Simulation summary

1. B interstitial at the coincidence-lattice interface between B20-type CoSi(001) and Ru(0001), one impurity atom per 0.96 nm², near-coincidence match of 5:15 surface cells, in-plane rotation 11.6°, misfit accommodated by straining the ruthenium 2.5% and -1.4%: r2SCAN (remark: not checked against measurements; an idealized interface, with no sites tried inside the Ru; r2SCAN probably overstates its magnetism; the host has moments that may be an artifact; the interface was relaxed in a higher electronic state; the conductor would break within itself first) fracture-surface segregation energy of an interstitial solute relative to bulk CoSi, solute on the CoSi side (negative if bound) -2.02 eV